DFT results

## the reaction (CH3)2NNH2* → N(CH3)2* + NH2* on Ru(0001) precovered with 2.9 PF3 per nm², 1.02 nm² cell
rev-vdW-DF2 results
nitrogen–nitrogen distance in the transition structure (bond being broken): 2.01 Å
transition-state imaginary-mode wavenumber with immobile slab atoms, sign dropped: 285 1/cm
net Bader charge of the adsorbate at the transition state: -0.04 e
ZPE correction to the forward barrier: -0.12 eV